According to r2SCAN, Ag<sub>2</sub>Zr(BO<sub>3</sub>)<sub>2</sub> [C2/m, No. 12] has an electron density of states mass of 0.44 m_e, an effective density of conduction states at 300 K of 7.4e+18 per cm³, a distance to the next conduction band of 2.21 eV, a hole mass of 2.3 m_e, a hole density of states mass of 3.9 m_e and an effective density of valence states at 300 K of 1.9e+20 per cm³. At the r2SCAN+U level, KCr<sub>3</sub>O<sub>5</sub> [C2/m, No. 12] shows an electron density of states mass of 5.5 m_e, an effective density of conduction states at 300 K of 3.2e+20 per cm³, a distance to the next conduction band of its spin of 0.11 eV, a distance to the conduction bottom of the other spin of 0.25 eV, a hole mass of 5.1 m_e and a hole density of states mass of 4.3 m_e. At the r2SCAN level, β-potassium chromate shows an electron density of states mass of 8.0 m_e, an effective density of conduction states at 300 K of 5.7e+20 per cm³, a distance to the next conduction band of 0.00 eV, a hole mass of 6.0 m_e, a hole density of states mass of 6.4 m_e and an effective density of valence states at 300 K of 4.1e+20 per cm³. According to r2SCAN, Sr<sub>2</sub>ZrF<sub>8</sub> [C2/m, No. 12] has an electron density of states mass of 18 m_e, an effective density of conduction states at 300 K of 1.9e+21 per cm³, a distance to the next conduction band of 0.14 eV, a hole mass of 19 m_e, a hole density of states mass of 22 m_e and an effective density of valence states at 300 K of 2.6e+21 per cm³. According to r2SCAN+rVV10, C<sub>18</sub>H<sub>38</sub>N<sub>4</sub>O<sub>8</sub> [P-1, No. 2] has an electron density of states mass of 4.7 m_e, an effective density of conduction states at 300 K of 2.6e+20 per cm³, a distance to the next conduction band of 0.02 eV, a hole mass of 9.0 m_e, a hole density of states mass of 12 m_e and an effective density of valence states at 300 K of 1e+21 per cm³. According to r2SCAN, Bi14CrO24 [P1] has an electron density of states mass of 17 m_e, an effective density of conduction states at 300 K of 1.8e+21 per cm³, a distance to the next conduction band of 0.01 eV, a hole mass of 6.5 m_e, a hole density of states mass of 8.3 m_e and an effective density of valence states at 300 K of 6e+20 per cm³. According to r2SCAN+rVV10, KTlZnCl<sub>4</sub> [P2<sub>1</sub>/m, No. 11] has an electron density of states mass of 0.80 m_e, an effective density of conduction states at 300 K of 1.8e+19 per cm³, a distance to the next conduction band of 0.60 eV, a hole mass of 1.8 m_e, a hole density of states mass of 2.7 m_e and an effective density of valence states at 300 K of 1.1e+20 per cm³. At the r2SCAN+rVV10 level, K<sub>2</sub>YNpTe<sub>4</sub> [P2/m, No. 10] shows an electron density of states mass of 1.2 m_e, an effective density of conduction states at 300 K of 3.3e+19 per cm³, a distance to the next conduction band of its spin of 0.00 eV, a hole mass of 1.8 m_e, a hole density of states mass of 2.2 m_e and an effective density of valence states at 300 K of 7.9e+19 per cm³.